We ran PET-MAD-S 1.6 (machine-learned potential) on ordered Ge0.5Sn0.5S0.5Se0.5 [P4/mmm] (remark: without LO-TO splitting) and found that its highest Γ-point phonon frequency is 99 cm⁻¹.

We ran PET-MAD-S 1.6 (machine-learned potential) on ordered ZnSe0.5Te0.5 [P3m1] (remark: without LO-TO splitting) and found that its highest Γ-point phonon frequency is 207 cm⁻¹.